DFT results

Task: estimate the DFT (r2SCAN) result for ordered Cd0.25Zn0.75MnS2 (P1, No. 1).
Answer: density 3.85 g/cm^3, E_compound − E_competing phases 13 meV/atom and cohesive energy Ec 3.64 eV per atom

Task: estimate the DFT (r2SCAN) result for ZnTiN2 (P-4m2, No. 115).
Answer: density 4.92 g/cm^3, E_compound − E_competing phases 22 meV/atom and cohesive energy Ec 4.98 eV per atom

Q: What does DFT (r2SCAN) give for RaTiO3 (P4mm)?
A: The density is 7.69 g/cm^3, the E_compound − E_competing phases is -14 meV/atom and the cohesive energy Ec is 6.22 eV per atom.

Task: estimate the DFT (r2SCAN) result for CuB4S5 (C2/m, No. 12).
Answer: density 2.98 g/cm^3 and cohesive energy Ec 4.73 eV per atom

Task: estimate the DFT (r2SCAN) result for Gd3Al5O12 garnet.
Answer: density 5.98 g/cm^3, E_compound − E_competing phases -7 meV/atom and cohesive energy Ec 6.72 eV per atom
In the lab, it shows a density of 5.95 g/cm³ (garnet).

Task: estimate the DFT (r2SCAN) result for InBr3 (P-3, No. 147).
Answer: density 4.83 g/cm^3, E_compound − E_competing phases 57 meV/atom and cohesive energy Ec 2.56 eV per atom
In the lab, InBr3 (C2/m) shows a density of 4.75 g/cm³ and a cohesive energy of 2.59 eV per atom (heats of formation).

Q: What does r2SCAN+rVV10 give for Bi2Ti2O7 (Ima2)?
A: The density is 7.35 g/cm^3, the E_compound − E_competing phases is 23 meV/atom and the cohesive energy Ec is 5.65 eV per atom.

Q: What does DFT (r2SCAN) give for Ag6GeO4(SO4) (I41/amd)?
A: The density is 6.55 g/cm^3, the E_compound − E_competing phases is -15 meV/atom, the cohesive energy Ec is 3.78 eV per atom and the total DOS at the Fermi energy is 0.02 per eV per atom.

Task: estimate the DFT (r2SCAN) result for Co3InSnS2 (R-3m).
Answer: density 7.31 g/cm^3, E_compound − E_competing phases 38 meV/atom and cohesive energy Ec 3.98 eV per atom

Task: estimate the r2SCAN+U result for monazite-type LaCrO4.
Answer: density 5.14 g/cm^3 and E_compound − E_competing phases -1 meV/atom

Task: estimate the r2SCAN+U result for BaLaAlTiO6 (F-43m, No. 216).
Answer: density 6.28 g/cm^3

Task: estimate the r2SCAN+rVV10 result for ZnN2O2F4 (Pmmn, No. 59).
Answer: density 3.20 g/cm^3, E_compound − E_competing phases 2 meV/atom and cohesive energy Ec 3.49 eV per atom

Task: estimate the r2SCAN+U result for Na3Li2Cu3Ti4O12 (P-1, No. 2).
Answer: density 4.21 g/cm^3 and E_compound − E_competing phases 2 meV/atom

Task: estimate the DFT (r2SCAN) result for PbGa2Al3TaO11 (P6_3mc, No. 186).
Answer: density 6.86 g/cm^3, E_compound − E_competing phases 13 meV/atom and cohesive energy Ec 5.97 eV per atom

Task: estimate the DFT (r2SCAN) result for CaC5 (C2/m, No. 12) (no spin).
Answer: density 2.73 g/cm^3, cohesive energy Ec 6.73 eV per atom and total DOS at the Fermi energy 0.20 per eV per atom

Task: estimate the DFT (r2SCAN) result for Ca3Hg3Sb4 (Cmc2_1, No. 36).
Answer: density 6.83 g/cm^3, E_compound − E_competing phases 12 meV/atom, cohesive energy Ec 2.44 eV per atom and total DOS at the Fermi energy 0.04 per eV per atom

Task: estimate the r2SCAN+rVV10 result for CsNaGa2Sb7As (Pmn21).
Answer: density 5.31 g/cm^3 and cohesive energy Ec 2.83 eV per atom

Q: What does r2SCAN+rVV10 give for Sr4Bi3I (Pm-3m, No. 221)?
A: The density is 5.89 g/cm^3, the cohesive energy Ec is 3.24 eV per atom and the total DOS at the Fermi energy is 0.658 per eV per atom.

Q: What does DFT (r2SCAN) give for Hf3Pd (Cmcm, No. 63)?
A: The density is 13.02 g/cm^3, the E_compound − E_competing phases is 59 meV/atom, the cohesive energy Ec is 6.12 eV per atom and the total DOS at the Fermi energy is 0.91 per eV per atom.

Task: estimate the DFT-PBEsol result for Li2Pt2As (Immm, No. 71).
Answer: density 9.74 g/cm^3 and total DOS at the Fermi energy 0.36 per eV per atom

Q: What does DFT (r2SCAN) give for half-Heusler ScNiSb?
A: The density is 6.67 g/cm^3, the E_compound − E_competing phases is -239 meV/atom and the cohesive energy Ec is 4.73 eV per atom.

Q: What does r2SCAN+rVV10 give for wurtzite BeS?
A: The density is 2.37 g/cm^3, the E_compound − E_competing phases is 8 meV/atom and the cohesive energy Ec is 4.71 eV per atom.
As measured, BeS (F-43m) has a cohesive energy of 824 kJ/mol (heats of formation). As measured, BeS (cubic, F-43m) has a density of 2.36 g/cm³ (298 K).

Task: estimate the DFT-PBEsol result for AcNiGe3 (I4mm).
Answer: density 8.71 g/cm^3, E_compound − E_competing phases -56 meV/atom and total DOS at the Fermi energy 0.23 per eV per atom

Task: estimate the DFT (r2SCAN) result for Ac2O3 (Pnma).
Answer: density 9.38 g/cm^3, E_compound − E_competing phases 80 meV/atom and cohesive energy Ec 6.62 eV per atom
Measurements on Ac2O3 (P-3m1) find a density of 9.19 g/cm³ (printed as specific gravity).